Calculated properties

tetragonal At1 Cs4 O5 in #79, neutral point defect V_{O} (site 2 of 2), 30-atom supercell by r2SCAN => average displacement of first-nearest-neighbor atoms away from the defect site 0.145 Å, largest displacement magnitude among host-lattice atoms 0.300 Å
Hf2IrAl3 in R-3m, neutral Hf vacancy, 24-atom cell by r2SCAN => average displacement of first-nearest-neighbor atoms away from the defect site 0.003 Å, largest displacement magnitude among host-lattice atoms 0.129 Å
TaCo4Ag in F-43m, neutral Ag-on-Ta antisite, 24-atom cell by r2SCAN => average displacement of first-nearest-neighbor atoms away from the defect site 0.015 Å, largest displacement magnitude among host-lattice atoms 0.020 Å
triclinic Bi1 In1 Te3 in #2, neutral point defect V_{Te} (next to 1 In), 30-atom supercell by r2SCAN+D3(BJ) => average displacement of first-nearest-neighbor atoms away from the defect site -0.648 Å, largest displacement magnitude among host-lattice atoms 0.742 Å
triclinic C7 Hf3 Nb1 Ta3 in #1, neutral point defect V_{Hf} (site 3 of 3), 28-atom supercell by r2SCAN => average displacement of first-nearest-neighbor atoms away from the defect site 0.067 Å, largest displacement magnitude among host-lattice atoms 0.135 Å
monoclinic Mo2 N4 Ta1 W1 in #5, neutral point defect W_{Mo} (site 2 of 2), 24-atom supercell by r2SCAN => average displacement of first-nearest-neighbor atoms away from the defect site -0.028 Å, largest displacement magnitude among host-lattice atoms 0.031 Å
hexagonal Au2 In1 Sb1 in #187, neutral point defect Au_{In}, 32-atom supercell by r2SCAN => average displacement of first-nearest-neighbor atoms away from the defect site -0.007 Å, largest displacement magnitude among host-lattice atoms 0.023 Å
trigonal ordered CdS0.5Se0.5 in #156, neutral point defect S_{Cd} (next to 4 S), 32-atom supercell by r2SCAN => average displacement of first-nearest-neighbor atoms away from the defect site -0.016 Å, largest displacement magnitude among host-lattice atoms 0.117 Å
orthorhombic lead iron tantalate in #38, neutral point defect V_{O} (next to 2 Ta), 30-atom supercell by r2SCAN (remark: not the ground state) => average displacement of first-nearest-neighbor atoms away from the defect site 0.194 Å, largest displacement magnitude among host-lattice atoms 0.707 Å
PdAgF4 in P21/c, neutral Pd-on-Ag antisite, 24-atom cell by r2SCAN => average displacement of first-nearest-neighbor atoms away from the defect site -0.108 Å, largest displacement magnitude among host-lattice atoms 0.493 Å
Ga3AlP4 in P-1, neutral Al vacancy, 32-atom cell by r2SCAN => average displacement of first-nearest-neighbor atoms away from the defect site 0.028 Å, largest displacement magnitude among host-lattice atoms 0.510 Å
hexagonal Au1 La1 Si1 in #186, neutral point defect V_{La}, 24-atom supercell by PBEsol => average displacement of first-nearest-neighbor atoms away from the defect site -0.011 Å, largest displacement magnitude among host-lattice atoms 0.120 Å
Hf3Te in P1, neutral Hf-on-Te antisite, 32-atom cell by r2SCAN => average displacement of first-nearest-neighbor atoms away from the defect site -0.008 Å, largest displacement magnitude among host-lattice atoms 0.208 Å
trigonal Hg1 Mg2 Te6 Zn3 in #156, neutral point defect Zn_{Mg} (site 2 of 2), 36-atom supercell by HSE06 => average displacement of first-nearest-neighbor atoms away from the defect site -0.099 Å, largest displacement magnitude among host-lattice atoms 0.111 Å
SrCa2Mg9 in R-3m, neutral Mg vacancy (site 3 of 3), 48-atom cell by r2SCAN => average displacement of first-nearest-neighbor atoms away from the defect site -0.030 Å, largest displacement magnitude among host-lattice atoms 0.102 Å
Mg3Cd2Zn3S8 in Pm, neutral Zn vacancy (site 2 of 3), 32-atom cell by r2SCAN (remark: doubtful: the cell, or its vacuum, may be too small for this result) => average displacement of first-nearest-neighbor atoms away from the defect site 0.380 Å, largest displacement magnitude among host-lattice atoms 0.976 Å